Task: estimate the mTASK result for the (001) face of delta-NbNi3 (4.5 Å thick film) (remark: doubtful: the run may have ended in a false, metastable or unconverged electronic or spin state).
Answer: density of states within about 0.2 eV of the Fermi level 0.794 states/eV per atom